{"compound": "YAu4In", "space_group": "Cmmm", "system": "on the lattice of YZn4In", "method": "rMS-RPBEl", "DOS near EF (about ±0.2 eV) [states/eV per atom]": 0.469}
{"compound": "σ-Ta2Al", "space_group": "P42/mnm", "system": "(001) biaxial strain, ε∥ = +2.4%, ε⊥ = 0", "method": "EAM (force field)", "strain energy per atom [meV per atom]": 21.92, "average in-plane normal stress (+ tensile, − compressive) [GPa]": 7.800}